Calculated properties

Calculations on NH4Cl in R3m with rev-vdW-DF2 yield a magnetic moment per atom of 0.00 μB per atom. With DD-r²SCANH with spin-orbit coupling, we obtain for Cs2BeGeTe4 in Fddd a lowest direct band-to-band transition energy minus band gap in DD-r2SCANH of 0.15 eV. Calculations on Ti3Nb2C3N2 in R-3m with r2SCAN meta-GGA yield a 300 K resistivity of 8-nm-wide square nanowires calculated with the r²SCAN functional of 33.3 micro-ohm cm. Calculations on AgTi6Nb3O20 in C2 with HSE06 hybrid DFT yield an optical permittivity ε_opt of 5.13, a frequency of the lowest Γ-point optical mode of -60 cm^-1 and a frequency of the highest optical mode at the Γ point (LO–TO splitting included) of 904 cm^-1.